Calculated properties

Compound; Space group; Case; Functional; Remark; ΔEf [eV]
In5Pd11; P2/m; v(Pd)[0] (site 6 of 7), 32-site supercell, μ_In at the In-rich limit; PET-OMAD-S (machine-learned potential); -; 0.6
La2Pd3CuAl4; P-4m2; neutral Cu-on-Pd antisite (5-fold site), 30-atom cell, from the pure elements; DFT (r2SCAN); -; 1.2
AsIn2N; Pmc21; v(In)[0] (site 2 of 2), 32-atom cell, μi = μi(pure element); optPBE-vdW; doubtful: it includes the strain energy of another functional's geometry; 2.4
ordered Ba0.5Sr0.25Ca0.25; F-43m; Ba(Sr)[0], 32-atom cell, μi = μi(pure element); r2SCAN+SOC; -; 0.1
Cs3CoH6; Fm-3m; neutral Cs vacancy (6-fold site), 30-atom cell, from the pure elements; MACE-MPA-0 (machine-learned potential); -; 0.0
HSe2Ta; R3m; v(Se)[0] (site 2 of 2), 28-atom cell, μi = μi(pure element); rev-vdW-DF2; -; 2.6
NbPd9Ag2; P4/mmm; neutral Pd-on-Ag antisite, 24-atom cell, from the pure elements; SevenNet-l3i5 (machine-learned potential); -; 0.2
Ge3Mg2O8; P63mc; Li(i)[0], 26-atom cell, μi = μi(pure element); BLYP; doubtful: it includes the strain energy of another functional's geometry; -0.4
Ga2LaNiRh; P4/nmm; v(Ga)[0] (5-fold site), 30-atom cell, μi = μi(pure element); BLYP; doubtful: it includes the strain energy of another functional's geometry; 1.5
Cd2HgZn2S5; Cm; neutral Hg-on-Zn antisite (site 2 of 2), 30-atom cell, from the pure elements; MACE-MPA-0 (machine-learned potential); -; 1.4
CaInZn; Pnma; In(Zn)[0], 24-atom cell, μi = μi(pure element); DFT (r2SCAN); -; -0.2
La3ScTe6Y2; C2/m; v(Y)[0], 36-atom cell, μi = μi(pure element); PET-OMAD-S (machine-learned potential); -; 1.6
AsGa3In4P6; Imm2; v(P)[0] (site 3 of 6), 28-atom cell, μi = μi(pure element); DFT-PBEsol; -; 2.3
ordered Zr0.5Ti0.5NbN2; P3m1; v(N)[0] (next to 3 Nb and 3 Zr), 32-atom cell, μi = μi(pure element); DFT (r2SCAN); -; 3.4
CaMgY2; P4mm; v(Y)[0] (next to 4 Ca and 8 Y), 32-atom cell, μi = μi(pure element); DFT-PBEsol; -; 1.9
LiMn2Se6Zr; P-3m1; Zr(Se)[0] (next to 3 Li and 3 Mn), 30-atom cell, μi = μi(pure element); r2SCAN+rVV10; -; 2.6